Relaxed structures from a DFT study of interstitial H near the interface of pseudomorphic Al0.5Ga0.5N on GaN(0001)

They can include metastable forms and reference structures, such as a clean host or a free molecule. Learned potentials proposed many of the starting structures, and made any amorphous part.

A periodic cell (Al40Ga120HN160, charge -1), relaxed in r2SCAN:
321
Lattice="12.7344 0 0 0 11.0283 0 0 0 25.6158" pbc="T T T"
N 0.001 1.839 0.719
N 3.182 1.837 0.673
N 6.369 1.841 0.724
N 9.547 1.839 0.678
N 1.589 4.591 0.676
N 4.777 4.596 0.722
N 7.957 4.595 0.68
N 11.143 4.596 0.722
N 3.186 7.352 0.72
N 6.366 7.35 0.676
N 9.551 7.352 0.722
N 12.731 7.35 0.674
N 1.593 10.111 0.719
N 4.775 10.109 0.675
N 7.96 10.112 0.722
N 11.138 10.109 0.675
Ga 1.597 0.923 1.347
Ga 4.769 0.918 1.336
Ga 11.136 0.918 1.336
Ga 0.003 3.678 1.349
Ga 3.179 3.671 1.337
Ga 9.545 3.674 1.342
Ga 1.586 6.429 1.334
Ga 4.781 6.436 1.349
Ga 7.953 6.431 1.343
Ga 11.146 6.436 1.349
Ga 3.189 9.193 1.345
Ga 6.363 9.186 1.336
Ga 9.554 9.192 1.348
Ga 12.728 9.187 1.333
Ga 7.964 0.923 1.352
Ga 6.372 3.681 1.354
N 1.593 0.922 3.294
N 4.774 0.923 3.288
N 7.96 0.922 3.302
N 11.138 0.923 3.288
N 3.185 3.671 3.29
N 6.368 3.68 3.305
N 9.548 3.678 3.297
N 12.73 3.673 3.297
N 1.589 6.428 3.285
N 4.779 6.433 3.297
N 7.956 6.434 3.298
N 11.141 6.433 3.297
N 3.187 9.192 3.291
N 6.368 9.186 3.288
N 9.548 9.188 3.296
N 12.729 9.19 3.284
Ga 0 1.834 3.939
Ga 3.182 1.835 3.943
Ga 6.365 1.84 3.938
Ga 9.551 1.841 3.941
Ga 1.592 4.587 3.928
Ga 4.772 4.597 3.942
Ga 7.959 4.598 3.945
Ga 11.143 4.597 3.942
Ga -0.001 7.351 3.93
Ga 3.183 7.35 3.927
Ga 6.364 7.352 3.945
Ga 9.552 7.351 3.942
Ga 1.59 10.109 3.926
Ga 4.781 10.113 3.926
Ga 7.957 10.109 3.936
Ga 11.137 10.113 3.926
N 0.001 1.827 5.892
N 3.18 1.828 5.894
N 6.367 1.845 5.891
N 9.549 1.846 5.893
N 1.591 4.572 5.868
N 4.77 4.599 5.896
N 7.958 4.6 5.896
N 11.146 4.599 5.896
N 0 7.351 5.872
N 3.181 7.351 5.87
N 6.361 7.351 5.898
N 9.554 7.351 5.896
N 1.59 10.105 5.868
N 4.792 10.119 5.865
N 7.958 10.113 5.888
N 11.125 10.118 5.866
Ga 4.777 0.918 6.529
Ga 7.957 0.923 6.531
Ga 11.139 0.918 6.529
Ga 0.001 3.667 6.532
Ga 3.18 3.667 6.532
Ga 6.363 3.684 6.535
Ga 9.553 3.684 6.535
Ga 1.591 6.414 6.502
Ga 7.958 6.439 6.538
Ga 3.195 9.196 6.5
Ga 6.366 9.192 6.529
Ga 9.549 9.192 6.529
Ga 12.72 9.197 6.501
Ga 1.59 0.897 6.552
Ga 4.757 6.441 6.554
Ga 11.158 6.441 6.554
N 1.59 6.343 8.415
N 3.257 9.231 8.414
N 12.659 9.23 8.414
N 1.59 0.871 8.506
N 4.789 0.93 8.482
N 7.957 0.927 8.488
N 11.126 0.93 8.482
N 3.189 3.648 8.486
N 12.726 3.647 8.488
N 6.364 3.69 8.491
N 9.551 3.691 8.489
N 7.957 6.442 8.491
N 4.738 6.452 8.506
N 11.175 6.452 8.506
N 6.381 9.191 8.482
N 9.534 9.191 8.485
Ga 0.006 1.809 9.122
Ga 3.174 1.81 9.119
Ga 6.365 1.851 9.121
Ga 9.55 1.852 9.118
Ga 1.591 4.566 9.104
Ga 4.757 4.611 9.121
Ga 7.958 4.607 9.12
Ga 11.155 4.611 9.121
Ga 6.346 7.352 9.118
Ga 9.568 7.351 9.121
Ga 4.793 10.118 9.104
Ga 7.957 10.111 9.121
Ga 11.124 10.118 9.104
Ga 0.106 7.412 9.152
Ga 3.073 7.411 9.153
Ga 1.59 9.98 9.154
H 1.592 8.27 9.783
N 3.188 1.847 11.081
N 6.364 1.833 11.083
N 9.549 1.836 11.077
N 12.726 1.844 11.087
N 1.592 4.598 11.072
N 4.779 4.588 11.085
N 7.959 4.595 11.08
N 11.131 4.588 11.085
N 3.221 7.326 11.14
N 12.693 7.329 11.134
N 6.374 7.353 11.079
N 9.54 7.35 11.085
N 4.774 10.108 11.071
N 7.955 10.107 11.084
N 11.145 10.109 11.071
N 1.587 10.155 11.141
Ga 1.591 0.943 11.723
Ga 4.768 0.914 11.713
Ga 7.959 0.916 11.704
Ga 11.142 0.914 11.713
Ga 3.181 3.682 11.713
Ga 6.367 3.672 11.706
Ga 9.546 3.67 11.716
Ga 12.733 3.684 11.702
Ga 1.588 6.442 11.718
Ga 4.794 6.423 11.723
Ga 7.955 6.434 11.716
Ga 11.123 6.423 11.723
Ga 0.006 9.183 11.718
Ga 3.173 9.185 11.708
Ga 6.359 9.187 11.713
Ga 9.555 9.189 11.703
N 4.743 0.901 13.688
N 7.989 0.935 13.663
N 11.109 0.901 13.688
N 1.622 0.951 13.684
N 0.028 3.697 13.665
N 3.153 3.661 13.689
N 6.399 3.691 13.665
N 9.516 3.655 13.689
N 1.559 6.412 13.698
N 4.817 6.445 13.684
N 7.926 6.414 13.69
N 11.161 6.445 13.684
N 3.216 9.21 13.674
N 6.335 9.171 13.688
N 9.581 9.208 13.664
N 12.699 9.174 13.698
Al 3.185 1.843 14.269
Ga 6.367 1.836 14.274
Al 9.549 1.836 14.263
Ga 12.732 1.843 14.279
Al 1.591 4.596 14.265
Ga 4.778 4.593 14.281
Al 7.958 4.594 14.264
Ga 11.14 4.592 14.281
Ga 3.186 7.35 14.271
Al 6.37 7.352 14.27
Ga 9.547 7.353 14.281
Al 12.73 7.35 14.261
Ga 1.591 10.114 14.271
Al 4.774 10.109 14.265
Ga 7.959 10.108 14.273
Al 11.142 10.109 14.265
N 3.153 1.82 16.168
N 9.516 1.818 16.163
N 0.026 1.856 16.243
N 6.397 1.855 16.238
N 1.558 4.574 16.166
N 4.805 4.61 16.244
N 7.925 4.576 16.164
N 11.17 4.609 16.244
N 6.336 7.335 16.169
N 12.699 7.332 16.164
N 3.213 7.369 16.24
N 9.577 7.371 16.244
N 1.621 10.127 16.239
N 4.744 10.091 16.165
N 7.988 10.127 16.238
N 11.107 10.091 16.165
Al 1.595 0.922 16.796
Ga 4.768 0.914 16.804
Al 7.962 0.921 16.798
Ga 11.133 0.914 16.804
Al 0.003 3.678 16.802
Ga 3.175 3.672 16.805
Al 6.371 3.677 16.8
Ga 9.541 3.67 16.804
Ga 1.583 6.429 16.799
Al 4.779 6.436 16.797
Ga 7.95 6.428 16.806
Al 11.145 6.436 16.797
Al 3.186 9.192 16.795
Ga 6.359 9.187 16.804
Al 9.553 9.194 16.8
Ga 12.726 9.185 16.799
N 1.626 0.94 18.694
N 7.993 0.939 18.695
N 0.034 3.697 18.697
N 6.402 3.696 18.696
N 4.81 6.453 18.695
N 11.176 6.453 18.695
N 3.218 9.211 18.693
N 9.584 9.211 18.696
N 4.743 0.9 18.766
N 11.109 0.9 18.766
N 3.151 3.658 18.767
N 9.517 3.657 18.766
N 1.559 6.415 18.764
N 7.926 6.413 18.767
N 6.335 9.172 18.766
N 12.701 9.172 18.764
Ga 0.007 1.842 19.331
Al 3.178 1.835 19.331
Ga 6.374 1.842 19.332
Al 9.545 1.835 19.332
Al 1.587 4.593 19.331
Ga 4.783 4.6 19.331
Al 7.954 4.592 19.332
Ga 11.149 4.6 19.331
Al 6.362 7.35 19.331
Al 12.729 7.35 19.329
Ga 3.19 7.357 19.329
Ga 9.558 7.356 19.331
Ga 1.598 10.113 19.329
Al 4.77 10.107 19.331
Ga 7.966 10.114 19.333
Al 11.138 10.107 19.331
N 3.147 1.817 21.223
N 9.514 1.817 21.224
N 1.556 4.575 21.224
N 7.923 4.574 21.224
N 6.331 7.332 21.224
N 12.698 7.331 21.222
N 4.739 10.089 21.223
N 11.106 10.089 21.223
N 0.03 1.856 21.293
N 6.398 1.856 21.294
N 4.807 4.613 21.294
N 11.173 4.613 21.294
N 3.214 7.37 21.293
N 9.581 7.371 21.294
N 1.623 10.127 21.292
N 7.99 10.128 21.295
Al 1.595 0.921 21.862
Ga 4.766 0.914 21.862
Al 7.963 0.922 21.864
Ga 11.133 0.914 21.862
Al 0.004 3.679 21.863
Ga 3.174 3.671 21.861
Al 6.371 3.679 21.864
Ga 9.541 3.671 21.863
Ga 1.582 6.428 21.861
Al 4.779 6.436 21.863
Ga 7.949 6.428 21.862
Al 11.146 6.436 21.863
Al 3.187 9.193 21.862
Ga 6.357 9.185 21.862
Al 9.554 9.193 21.863
Ga 12.725 9.185 21.861
N 1.627 0.94 23.755
N 4.741 0.899 23.819
N 7.994 0.941 23.758
N 11.107 0.899 23.819
N 0.035 3.697 23.756
N 3.149 3.656 23.819
N 6.403 3.697 23.758
N 9.515 3.656 23.82
N 1.557 6.413 23.819
N 7.924 6.413 23.82
N 4.811 6.454 23.756
N 11.177 6.454 23.756
N 3.22 9.211 23.755
N 6.332 9.17 23.82
N 9.586 9.211 23.756
N 12.699 9.17 23.818
Ga 0.004 1.841 24.388
Al 3.18 1.836 24.395
Ga 6.372 1.842 24.391
Al 9.547 1.837 24.398
Al 1.588 4.593 24.397
Ga 4.78 4.598 24.39
Al 7.955 4.594 24.4
Ga 11.147 4.598 24.39
Ga 3.188 7.355 24.388
Al 6.364 7.35 24.397
Ga 9.555 7.355 24.39
Al 12.73 7.35 24.396
Ga 1.596 10.112 24.387
Al 4.772 10.108 24.396
Ga 7.963 10.113 24.39
Al 11.138 10.108 24.396

A periodic cell (Al40Ga120HN160, charge +1), relaxed in r2SCAN:
321
Lattice="12.7344 0 0 0 11.0283 0 0 0 25.6158" pbc="T T T"
N -0.001 1.839 0.724
N 3.181 1.838 0.677
N 6.37 1.839 0.724
N 9.548 1.838 0.68
N 1.588 4.597 0.685
N 4.777 4.599 0.731
N 7.958 4.594 0.678
N 11.141 4.596 0.724
N 3.184 7.354 0.736
N 6.363 7.35 0.685
N 9.552 7.356 0.723
N 12.733 7.35 0.685
N 1.594 10.111 0.731
N 4.771 10.109 0.685
N 7.962 10.113 0.724
N 11.138 10.111 0.678
Ga 1.595 0.927 1.337
Ga 4.77 0.921 1.325
Ga 7.965 0.923 1.342
Ga 11.135 0.917 1.33
Ga -0.001 3.679 1.338
Ga 3.177 3.671 1.323
Ga 6.376 3.678 1.338
Ga 9.545 3.673 1.331
Ga 1.586 6.432 1.336
Ga 4.779 6.438 1.348
Ga 7.957 6.429 1.325
Ga 11.143 6.435 1.338
Ga 3.188 9.194 1.348
Ga 6.365 9.19 1.323
Ga 9.555 9.194 1.342
Ga 12.724 9.19 1.323
N 1.591 0.928 3.295
N 4.774 0.926 3.287
N 7.962 0.921 3.3
N 11.138 0.919 3.293
N 3.18 3.67 3.285
N 6.375 3.676 3.294
N 9.548 3.675 3.294
N 12.729 3.676 3.295
N 1.591 6.434 3.313
N 4.775 6.436 3.321
N 7.962 6.43 3.287
N 11.139 6.432 3.295
N 3.184 9.191 3.321
N 6.371 9.194 3.284
N 9.552 9.191 3.3
N 12.725 9.193 3.285
Ga 3.184 1.836 3.925
Ga 6.371 1.838 3.921
Ga 9.551 1.84 3.929
Ga 12.727 1.839 3.922
Ga 1.589 4.58 3.907
Ga 4.777 4.578 3.902
Ga 7.962 4.596 3.927
Ga 11.138 4.595 3.924
Ga 3.182 7.353 3.931
Ga 6.384 7.361 3.906
Ga 9.549 7.353 3.922
Ga 12.718 7.36 3.907
Ga 1.575 10.12 3.902
Ga 4.79 10.121 3.906
Ga 7.962 10.112 3.923
Ga 11.137 10.113 3.927
N 3.183 1.835 5.887
N 6.373 1.837 5.884
N 9.55 1.84 5.889
N 12.726 1.838 5.884
N 1.585 4.567 5.867
N 4.78 4.565 5.864
N 7.96 4.598 5.888
N 11.14 4.598 5.887
N 6.395 7.364 5.865
N 9.55 7.356 5.884
N 12.708 7.364 5.867
N 1.567 10.129 5.863
N 4.799 10.13 5.865
N 7.961 10.111 5.885
N 11.139 10.111 5.888
N 3.184 7.354 5.974
Ga 1.513 6.389 6.434
Ga 4.855 6.387 6.43
Ga 3.182 9.285 6.43
Ga 1.581 0.934 6.52
Ga 4.784 0.934 6.52
Ga 7.962 0.918 6.521
Ga 11.137 0.919 6.522
Ga 3.183 3.67 6.516
Ga 6.379 3.666 6.521
Ga 9.55 3.675 6.522
Ga 12.72 3.666 6.521
Ga 7.973 6.433 6.521
Ga 11.127 6.432 6.521
Ga 6.376 9.196 6.516
Ga 9.549 9.192 6.521
Ga 12.725 9.196 6.516
N 1.559 6.415 8.427
N 4.813 6.412 8.424
Ga 3.189 7.357 8.396
N 3.183 9.236 8.424
N 1.59 0.919 8.48
N 4.774 0.92 8.478
N 7.957 0.919 8.481
N 11.142 0.919 8.479
N 0 3.679 8.482
N 3.182 3.68 8.475
N 6.364 3.678 8.481
N 9.55 3.677 8.479
N 7.957 6.435 8.479
N 11.144 6.435 8.482
N 0.002 9.189 8.475
N 6.363 9.19 8.474
N 9.549 9.19 8.481
Ga 3.183 1.838 9.116
Ga 6.368 1.838 9.118
Ga 9.55 1.839 9.116
Ga 12.729 1.838 9.118
Ga 1.593 4.588 9.118
Ga 4.771 4.585 9.118
Ga 7.96 4.596 9.116
Ga 11.139 4.595 9.119
Ga 6.375 7.36 9.116
Ga 9.549 7.354 9.119
Ga 12.728 7.36 9.118
Ga 1.579 10.113 9.118
Ga 4.785 10.115 9.116
Ga 7.959 10.111 9.118
Ga 11.139 10.112 9.116
H 3.122 7.319 10.322
N 3.183 1.843 11.07
N 6.363 1.836 11.074
N 9.55 1.838 11.07
N 12.728 1.835 11.075
N 1.59 4.601 11.071
N 4.77 4.598 11.074
N 7.958 4.597 11.07
N 11.138 4.594 11.077
N 0.003 7.351 11.071
N 6.362 7.352 11.069
N 9.545 7.352 11.075
N 1.59 10.106 11.074
N 4.77 10.109 11.069
N 7.95 10.105 11.075
N 11.145 10.107 11.07
N 3.171 7.347 11.33
Ga 1.588 0.927 11.71
Ga 4.774 0.925 11.721
Ga 7.959 0.918 11.709
Ga 11.136 0.916 11.719
Ga 3.178 3.676 11.726
Ga 6.371 3.672 11.709
Ga 9.546 3.673 11.719
Ga 12.727 3.671 11.711
Ga 7.96 6.431 11.72
Ga 11.133 6.433 11.71
Ga 6.363 9.19 11.725
Ga 9.549 9.192 11.709
Ga 12.729 9.189 11.726
Ga 1.525 6.396 11.791
Ga 4.826 6.403 11.766
Ga 3.181 9.252 11.766
N 1.62 0.937 13.659
N 4.742 0.901 13.683
N 7.988 0.937 13.658
N 11.109 0.9 13.682
N 0.029 3.694 13.66
N 3.149 3.659 13.688
N 6.395 3.694 13.659
N 9.517 3.659 13.682
N 1.546 6.408 13.727
N 4.813 6.446 13.695
N 7.924 6.417 13.683
N 11.171 6.453 13.66
N 3.212 9.219 13.695
N 6.331 9.171 13.687
N 9.58 9.209 13.659
N 12.702 9.171 13.687
Al 3.181 1.837 14.273
Ga 6.368 1.839 14.284
Al 9.548 1.838 14.269
Ga 12.731 1.838 14.285
Al 1.586 4.585 14.291
Ga 4.776 4.586 14.301
Al 7.957 4.595 14.271
Ga 11.14 4.596 14.284
Ga 3.182 7.353 14.303
Al 6.372 7.355 14.288
Ga 9.549 7.354 14.284
Al 12.722 7.355 14.291
Ga 1.583 10.117 14.301
Al 4.779 10.115 14.288
Ga 7.959 10.111 14.284
Al 11.139 10.11 14.271
N 3.148 1.818 16.165
N 9.515 1.819 16.161
N 0.027 1.855 16.239
N 6.395 1.856 16.238
N 1.556 4.572 16.177
N 4.803 4.609 16.249
N 7.923 4.577 16.163
N 11.17 4.613 16.239
N 6.335 7.335 16.174
N 12.695 7.335 16.177
N 3.21 7.37 16.25
N 9.578 7.369 16.239
N 1.616 10.128 16.249
N 4.743 10.092 16.174
N 7.987 10.127 16.238
N 11.107 10.09 16.163
Al 1.593 0.924 16.813
Ga 4.766 0.917 16.818
Al 7.962 0.922 16.807
Ga 11.131 0.914 16.812
Al -0.001 3.677 16.813
Ga 3.173 3.668 16.822
Al 6.372 3.678 16.812
Ga 9.54 3.671 16.811
Ga 1.579 6.427 16.82
Al 4.779 6.435 16.815
Ga 7.951 6.428 16.817
Al 11.142 6.435 16.813
Al 3.186 9.195 16.815
Ga 6.36 9.188 16.82
Al 9.553 9.193 16.808
Ga 12.72 9.188 16.821
N 1.625 0.941 18.703
N 7.992 0.94 18.698
N 0.031 3.696 18.703
N 6.401 3.696 18.702
N 4.809 6.454 18.704
N 11.174 6.453 18.703
N 3.216 9.211 18.704
N 9.584 9.211 18.699
N 4.741 0.902 18.773
N 11.108 0.901 18.768
N 3.15 3.657 18.775
N 9.516 3.658 18.768
N 1.557 6.415 18.774
N 7.925 6.415 18.771
N 6.334 9.173 18.774
N 12.7 9.173 18.774
Ga 0.004 1.843 19.343
Al 3.177 1.836 19.344
Ga 6.374 1.843 19.342
Al 9.544 1.836 19.338
Al 1.584 4.592 19.342
Ga 4.782 4.6 19.344
Al 7.953 4.593 19.341
Ga 11.147 4.599 19.342
Al 6.361 7.35 19.342
Al 12.727 7.35 19.342
Ga 3.189 7.357 19.344
Ga 9.556 7.357 19.342
Ga 1.597 10.115 19.344
Al 4.769 10.107 19.342
Ga 7.966 10.115 19.342
Al 11.135 10.107 19.341
N 3.147 1.818 21.234
N 9.514 1.818 21.228
N 1.555 4.575 21.233
N 7.922 4.575 21.231
N 6.33 7.332 21.233
N 12.697 7.332 21.233
N 4.738 10.089 21.233
N 11.105 10.089 21.231
N 0.029 1.857 21.302
N 6.397 1.857 21.301
N 4.805 4.614 21.303
N 11.172 4.614 21.301
N 3.213 7.371 21.303
N 9.58 7.371 21.301
N 1.621 10.128 21.303
N 7.989 10.128 21.301
Al 1.594 0.922 21.87
Ga 4.766 0.914 21.868
Al 7.962 0.923 21.868
Ga 11.131 0.915 21.866
Al 0.003 3.679 21.869
Ga 3.173 3.672 21.869
Al 6.37 3.68 21.869
Ga 9.54 3.671 21.866
Ga 1.581 6.429 21.869
Al 4.778 6.437 21.871
Ga 7.948 6.429 21.868
Al 11.145 6.436 21.869
Al 3.186 9.193 21.871
Ga 6.357 9.186 21.869
Al 9.553 9.194 21.868
Ga 12.724 9.186 21.869
N 1.626 0.94 23.764
N 4.74 0.899 23.827
N 7.994 0.941 23.762
N 11.106 0.9 23.825
N 0.035 3.698 23.764
N 3.148 3.658 23.829
N 6.401 3.698 23.764
N 9.515 3.656 23.824
N 1.557 6.415 23.83
N 7.923 6.414 23.827
N 4.809 6.456 23.767
N 11.178 6.455 23.764
N 3.218 9.211 23.767
N 6.332 9.171 23.829
N 9.585 9.212 23.762
N 12.699 9.171 23.829
Ga 0.002 1.841 24.386
Al 3.18 1.837 24.394
Ga 6.372 1.841 24.386
Al 9.547 1.838 24.396
Al 1.587 4.595 24.399
Ga 4.78 4.6 24.39
Al 7.956 4.594 24.395
Ga 11.145 4.598 24.386
Ga 3.187 7.356 24.392
Al 6.363 7.351 24.398
Ga 9.554 7.357 24.386
Al 12.731 7.351 24.399
Ga 1.596 10.113 24.39
Al 4.771 10.108 24.399
Ga 7.964 10.114 24.386
Al 11.137 10.109 24.395

A periodic cell (Al40Ga120HN160, charge +1), relaxed in r2SCAN:
321
Lattice="12.7344 0 0 0 11.0283 0 0 0 25.6158" pbc="T T T"
N 0.002 1.839 0.722
N 3.184 1.837 0.678
N 6.369 1.84 0.726
N 9.547 1.837 0.678
N 1.591 4.597 0.686
N 4.779 4.596 0.724
N 7.955 4.593 0.678
N 11.143 4.598 0.731
N 3.184 7.352 0.731
N 6.365 7.353 0.678
N 9.553 7.352 0.731
N 12.732 7.351 0.69
N 1.592 10.11 0.731
N 4.776 10.11 0.678
N 7.959 10.112 0.724
N 11.143 10.108 0.685
Ga 1.598 0.926 1.337
Ga 4.772 0.916 1.33
Ga 7.963 0.922 1.342
Ga 11.136 0.92 1.325
Ga 0.005 3.676 1.335
Ga 3.183 3.672 1.326
Ga 6.372 3.678 1.343
Ga 9.541 3.672 1.325
Ga 1.586 6.431 1.336
Ga 4.784 6.434 1.338
Ga 7.95 6.428 1.325
Ga 11.148 6.437 1.348
Ga 3.193 9.196 1.336
Ga 6.362 9.188 1.329
Ga 9.552 9.196 1.335
Ga 12.729 9.187 1.336
N 1.595 0.926 3.295
N 4.775 0.918 3.293
N 7.958 0.92 3.3
N 11.138 0.924 3.287
N 0.002 3.671 3.292
N 3.188 3.673 3.287
N 6.368 3.676 3.301
N 9.541 3.672 3.287
N 1.587 6.433 3.313
N 4.781 6.431 3.295
N 7.951 6.429 3.287
N 11.145 6.435 3.321
N 3.192 9.195 3.293
N 6.365 9.188 3.292
N 9.545 9.195 3.292
N 12.732 9.187 3.313
Ga 3.189 1.838 3.926
Ga 6.366 1.838 3.926
Ga 9.546 1.838 3.925
Ga 12.733 1.834 3.921
Ga 1.595 4.578 3.907
Ga 4.777 4.594 3.924
Ga 7.957 4.595 3.927
Ga 11.138 4.577 3.902
Ga 0 7.353 3.936
Ga 3.198 7.358 3.903
Ga 6.367 7.353 3.925
Ga 9.532 7.359 3.902
Ga 1.605 10.119 3.903
Ga 4.781 10.113 3.927
Ga 7.952 10.111 3.923
Ga 11.128 10.12 3.907
N -0.001 1.833 5.885
N 3.19 1.837 5.886
N 6.366 1.839 5.887
N 9.543 1.836 5.886
N 1.597 4.565 5.866
N 4.775 4.596 5.887
N 7.957 4.597 5.888
N 11.135 4.563 5.863
N 3.209 7.363 5.864
N 6.366 7.355 5.886
N 9.521 7.363 5.862
N 1.614 10.127 5.864
N 4.778 10.11 5.888
N 7.954 10.11 5.886
N 11.119 10.128 5.866
N 12.732 7.351 5.977
Ga 1.671 6.387 6.433
Ga 11.058 6.385 6.429
Ga -0.001 9.283 6.433
Ga 1.599 0.932 6.52
Ga 4.78 0.918 6.522
Ga 7.953 0.917 6.521
Ga 11.133 0.933 6.52
Ga 3.196 3.665 6.521
Ga 6.366 3.674 6.521
Ga 9.537 3.664 6.521
Ga 12.733 3.667 6.515
Ga 4.788 6.431 6.521
Ga 7.943 6.431 6.521
Ga 3.191 9.195 6.517
Ga 6.367 9.191 6.521
Ga 9.54 9.195 6.516
N 1.624 6.412 8.425
N 11.099 6.408 8.422
Ga 12.726 7.348 8.393
N 12.733 9.23 8.425
N 1.59 0.917 8.481
N 4.774 0.918 8.479
N 7.958 0.918 8.481
N 11.142 0.918 8.479
N -0.001 3.678 8.476
N 3.181 3.677 8.479
N 6.365 3.676 8.481
N 9.551 3.676 8.478
N 4.771 6.434 8.481
N 7.958 6.434 8.478
N 3.179 9.188 8.478
N 6.366 9.19 8.479
N 9.553 9.188 8.476
Ga 3.187 1.838 9.116
Ga 6.365 1.837 9.118
Ga 9.548 1.837 9.116
Ga 12.732 1.835 9.118
Ga 1.59 4.586 9.118
Ga 4.775 4.594 9.119
Ga 7.957 4.595 9.116
Ga 11.141 4.583 9.118
Ga 3.187 7.358 9.12
Ga 6.366 7.354 9.116
Ga 9.54 7.358 9.118
Ga 1.599 10.111 9.12
Ga 4.778 10.111 9.116
Ga 7.954 10.11 9.118
Ga 11.133 10.112 9.117
H 0.066 7.394 10.314
N 3.187 1.839 11.069
N 6.365 1.836 11.075
N 9.552 1.839 11.069
N 12.732 1.841 11.076
N 1.595 4.601 11.071
N 4.773 4.595 11.076
N 7.962 4.597 11.07
N 11.141 4.598 11.073
N 3.178 7.349 11.076
N 6.37 7.355 11.069
N 9.553 7.35 11.073
N 1.585 10.108 11.076
N 4.774 10.108 11.07
N 7.96 10.106 11.075
N 11.15 10.11 11.07
N 0.011 7.359 11.32
Ga 1.597 0.928 11.71
Ga 4.775 0.917 11.72
Ga 7.959 0.919 11.709
Ga 11.137 0.926 11.721
Ga 0.002 3.679 11.716
Ga 3.188 3.67 11.721
Ga 6.369 3.675 11.709
Ga 9.544 3.671 11.72
Ga 4.785 6.433 11.71
Ga 7.952 6.431 11.72
Ga 3.186 9.192 11.715
Ga 6.366 9.191 11.72
Ga 9.552 9.193 11.715
Ga 1.649 6.399 11.787
Ga 11.095 6.406 11.759
Ga -0.001 9.258 11.787
N 1.625 0.939 13.66
N 4.745 0.901 13.682
N 7.991 0.938 13.659
N 11.112 0.902 13.684
N 0.033 3.697 13.664
N 3.153 3.658 13.684
N 6.4 3.696 13.658
N 9.521 3.659 13.682
N 1.573 6.41 13.723
N 7.93 6.417 13.682
N 11.168 6.448 13.69
N 4.808 6.453 13.659
N 3.214 9.209 13.663
N 6.337 9.173 13.682
N 9.586 9.209 13.663
N 12.704 9.186 13.724
Ga 0.002 1.839 14.287
Al 3.187 1.839 14.272
Ga 6.369 1.84 14.282
Al 9.55 1.839 14.271
Al 1.596 4.587 14.29
Ga 4.779 4.597 14.284
Al 7.96 4.596 14.27
Ga 11.143 4.589 14.299
Al 0.002 7.353 14.291
Ga 3.197 7.357 14.303
Al 6.369 7.354 14.271
Ga 9.546 7.357 14.299
Ga 1.603 10.119 14.303
Al 4.778 10.111 14.271
Ga 7.96 10.112 14.284
Al 11.137 10.117 14.29
N 3.152 1.819 16.164
N 9.518 1.82 16.163
N 0.03 1.855 16.241
N 6.397 1.856 16.237
N 1.56 4.572 16.176
N 4.806 4.614 16.238
N 7.927 4.577 16.162
N 11.173 4.61 16.248
N 6.335 7.333 16.163
N 12.702 7.334 16.177
N 9.579 7.372 16.248
N 4.743 10.091 16.163
N 7.989 10.127 16.238
N 11.107 10.093 16.176
N 3.217 7.372 16.25
N 1.625 10.129 16.251
Al 1.598 0.925 16.814
Ga 4.769 0.915 16.812
Al 7.963 0.923 16.807
Ga 11.134 0.918 16.818
Al 0.005 3.677 16.817
Ga 3.179 3.67 16.817
Al 6.373 3.679 16.806
Ga 9.541 3.671 16.816
Ga 1.586 6.428 16.82
Al 4.783 6.436 16.812
Ga 7.949 6.428 16.816
Al 11.146 6.436 16.815
Al 3.192 9.195 16.816
Ga 6.36 9.186 16.813
Al 9.553 9.195 16.816
Ga 12.726 9.189 16.82
N 1.627 0.941 18.703
N 7.995 0.94 18.698
N 0.035 3.696 18.706
N 6.403 3.697 18.698
N 4.812 6.454 18.702
N 11.178 6.454 18.704
N 3.22 9.212 18.705
N 9.585 9.211 18.704
N 4.744 0.901 18.768
N 11.111 0.902 18.773
N 3.153 3.658 18.772
N 9.518 3.658 18.771
N 1.561 6.415 18.774
N 7.927 6.415 18.771
N 6.336 9.172 18.769
N 12.703 9.173 18.774
Ga 0.008 1.843 19.346
Al 3.181 1.836 19.342
Ga 6.375 1.843 19.339
Al 9.546 1.836 19.341
Al 1.589 4.593 19.343
Ga 4.785 4.6 19.342
Al 7.954 4.593 19.34
Ga 11.15 4.6 19.344
Ga 3.193 7.357 19.344
Al 6.363 7.35 19.341
Ga 9.558 7.357 19.343
Al 12.73 7.35 19.343
Ga 1.6 10.115 19.344
Al 4.772 10.108 19.341
Ga 7.966 10.115 19.342
Al 11.138 10.108 19.342
N 3.149 1.818 21.232
N 9.515 1.818 21.231
N 1.557 4.575 21.233
N 7.924 4.575 21.231
N 6.332 7.332 21.231
N 12.699 7.332 21.233
N 4.74 10.089 21.231
N 11.108 10.089 21.233
N 0.032 1.857 21.304
N 6.399 1.857 21.298
N 4.807 4.614 21.301
N 11.174 4.614 21.303
N 3.215 7.371 21.303
N 9.582 7.371 21.303
N 1.623 10.128 21.303
N 7.991 10.128 21.301
Al 1.597 0.922 21.87
Ga 4.768 0.915 21.866
Al 7.963 0.923 21.868
Ga 11.133 0.914 21.868
Al 0.005 3.68 21.871
Ga 3.175 3.672 21.868
Al 6.372 3.679 21.867
Ga 9.542 3.672 21.868
Ga 1.583 6.429 21.87
Al 4.78 6.436 21.869
Ga 7.95 6.428 21.868
Al 11.147 6.437 21.871
Al 3.188 9.193 21.87
Ga 6.359 9.186 21.867
Al 9.555 9.193 21.87
Ga 12.726 9.185 21.87
N 1.629 0.939 23.764
N 4.742 0.9 23.825
N 7.994 0.941 23.762
N 11.108 0.899 23.827
N 0.036 3.699 23.766
N 3.149 3.657 23.827
N 6.403 3.697 23.761
N 9.517 3.657 23.827
N 1.557 6.414 23.83
N 7.925 6.414 23.827
N 4.811 6.455 23.764
N 11.179 6.455 23.767
N 3.219 9.211 23.766
N 6.333 9.171 23.825
N 9.587 9.211 23.766
N 12.7 9.17 23.83
Ga 0.005 1.841 24.385
Al 3.182 1.837 24.395
Ga 6.372 1.842 24.388
Al 9.547 1.836 24.395
Al 1.59 4.595 24.399
Ga 4.782 4.598 24.386
Al 7.955 4.593 24.395
Ga 11.147 4.599 24.39
Ga 3.189 7.355 24.39
Al 6.365 7.352 24.395
Ga 9.556 7.355 24.39
Al 12.732 7.351 24.401
Ga 1.596 10.112 24.39
Al 4.774 10.109 24.395
Ga 7.963 10.114 24.386
Al 11.141 10.108 24.399
